H⁻ formation from gaseous Ge(O)H₂ by electron-induced ion-pair dissociation, leaving a rearranged Ge(O)H⁺ fragment by ωB97M-V//ωB97X-D3(BJ) (remark: not checked against measurements; unsure, as CCSD(T) disagrees) => thermodynamic energy threshold E_thr at 0 K 7.52 eV
BeCl⁺ + Cl + 2e⁻ channel in electron ionization of gaseous BeCl₂ by ωB97M-V//ωB97X-D3(BJ) (remark: not checked against measurements) => thermodynamic energy threshold E_thr at 0 K 14.17 eV
reaction ZrFCl(g) + e⁻ → ZrF⁺(g) + Cl⁻(g) + e⁻ by CCSD(T)//ωB97X-D3(BJ) (remark: not checked against measurements) => thermodynamic energy threshold E_thr at 0 K 8.38 eV
Cl⁺ fragment ion production via e⁻ + CHFCl₂ → CHFCl + Cl⁺ + 2e⁻ in the gas phase by PBE0-D3(BJ)//ωB97X-D3(BJ) => thermodynamic energy threshold E_thr at 0 K 16.33 eV
the gas-phase dissociative electron attachment e⁻ + CF3CF=CH2 → CF3CFCH⁻ + H, parent molecule: 2,3,3,3-tetrafluoropropene by PBE0-D3(BJ)//ωB97X-D3(BJ) (remark: not checked against measurements) => thermodynamic energy threshold E_thr at 0 K 2.66 eV
SiHI⁺ + Br + 2e⁻ channel in electron ionization of gaseous SiHBrI by B2GP-PLYP-D3(BJ)//ωB97X-D3(BJ) (remark: not checked against measurements) => thermodynamic energy threshold E_thr at 0 K 11.32 eV
gas-phase dissociative attachment (e + GeH₂(SiH₃) → SiH₃⁻ + GeH₂) by CCSD(T)//ωB97X-D3(BJ) (remark: not checked against measurements) => thermodynamic energy threshold E_thr at 0 K 0.69 eV
gas-phase dissociative ionization e⁻ + AlH2(OSiMe3) → AlH2 + OSiMe3⁺ (rearranged) + 2 e⁻ by B2GP-PLYP-D3(BJ)//ωB97X-D3(BJ) (remark: not checked against measurements) => thermodynamic energy threshold E_thr at 0 K 11.76 eV